According to PBE+D3(BJ), TiSnS2Se2 (space group P3m1) (-1% biaxial strain in the (0001) plane) has a cell length a of 3.570 angstrom, a lattice parameter c of 11.81 angstrom, a density of 4.948 g cm⁻³, a nearest-neighbor distance averaged over all atoms of 2.538 angstrom, a minimum first-shell distance around S of 2.428 angstrom and a longest S bond length in the first coordination shell of 2.560 angstrom.

At the revPBE+D3(BJ) level, a freestanding sheet of CaCl2 (biaxially strained in plane by +2.4%) shows a conduction band minimum below the vacuum level of 2.13 eV.

According to DFT-LDA, Si2CGe (space group Pmm2, No. 25) has a DOS within ~0.2 eV of EF of 0.094 states/eV per atom.

According to PET-OMat-S (machine-learned potential), Ni2Co4Fe3Ge3 (space group P-3m1, No. 164) has a V/N of 11.8 Å³/atom.